Computed values

Compound	Space group	Case	Method	Remark	Result
intermetallic Fe₃PtPd₂	Pmmm, no. 47	-	HSE06	doubtful: it includes the strain energy of another functional's geometry	ΔEf -0.4 eV/atom
HgMoNi2	P4/mmm	-	HSE06	-	average DOS within approximately ±0.4 eV of the Fermi level 0.543 states/eV per atom; Hill-averaged shear modulus GH 63.86 GPa; VRH Young's modulus 171.4 GPa; C11 291.0 GPa; C12 135.6 GPa; C13 142.8 GPa
magnesium phosphide (MgP₂)	Cmce, no. 64	Te incorporated on the P sublattice (Te_P) (4-fold site), 1 out of 24	r²SCAN+SOC	doubtful: it includes the strain energy of another functional's geometry	energy of substitution 1.6 eV
Hf₄C₂SbTe	P6̄m2, no. 187	N incorporated on the C sublattice (N_C), 1 out of 8	PBEsol	-	average DOS within approximately ±0.4 eV of the Fermi level 0.342 states/eV per atom
intermetallic V₅Mo₂	-	(100) slab, thickness ≈ 9 Å, indexed as {332} in the underlying cubic cell, Nb substituted for the outermost V	HISS	-	computed electronic band gap 0.0 eV
LiBaBi	P4/nmm	(100) surface, 10.0 Å film	HSE06	-	VBM depth below vacuum 3.2 eV
tin silicide (Sn₇Si₅)	Pm, no. 6	Mn incorporated on the Si sublattice (Mn_Si) (site 4 of 5), 1 out of 10	LDA	doubtful: the moment doesn't fit the electron count, so bands are partly filled on this k-mesh	M_tot per cell 3.606 μB; highest spin magnetic moment among all atomic sites 4.099 μB
bismuth indium selenide (BiInSe₃)	Pnma, no. 62	(100) surface, 9.8 Å slab	WC	-	electron affinity χ 5.2 eV
Cu₃NbS₂Te₂	Cmm2, no. 35	Cl incorporated on the Te sublattice (Cl_Te), 1 out of 8	r²SCAN+D3(BJ)	-	energy of substitution 0.2 eV
Ga5Al3As6Sb2	Pm	-	HSE06	-	computed widest band gap in the vicinity of the Fermi level 1.306 eV; computed energy gap between occupied and unoccupied states 1.306 eV
mercury zinc telluride (Hg₂ZnTe₃)	I4̄m2, no. 119	-	r²SCAN+D3(BJ)	-	cell volume per atom 32 A^3/atom
Mg3La3PdAu2	P-62m	(10-10) surface, 13.4 Å film	HSE06	-	computed electronic band gap 0.0 eV